First-principles data

r2SCAN+rVV10 gives CO* on m-ZrO2(001) fluorinated with 7.5 bridging F per nm² (not dissociated, surface concentration 0.93E14 cm-2) a shortest bond from adsorbate C to surface Zr of 2.58 Å and a largest change in C-O bond length on adsorption of -0.005 Å. r2SCAN+rVV10 predicts that vacancy-compensated Sc-doped Pca2₁ Hf0.75Zr0.25O2, Sc on 6.25% of cation sites and vacancies on 1.56% of O sites (no applied stress, Hf23Zr7Sc2O63 quasirandom supercell (one configuration), homogeneous reversal via polar-spacer layer interchange) (remark: not checked against measurements; another path to the same state is lower) has a switching barrier of 103.9 meV per formula unit. r2SCAN+rVV10//rev-vdW-DF2 gives adsorbed CH3O → adsorbed HCHO + adsorbed H on θ-CuAl2(101) with Al/Cu termination (remark: the same calculation in rev-vdW-DF2 missed its lab check) an activation barrier from the adsorbed reactant of 1.61 eV. PW6B95-D3(BJ)//ωB97X-D3(BJ) predicts that the gas-phase abstraction Al(C2H5)3 + H → Al(C2H4)(C2H5)2 + H2 (remark: the same calculation in ωB97M-V missed its lab check on activation energies) has an activation enthalpy at 298 K (from separated reactants, doublet path) of -14.1 kJ/mol.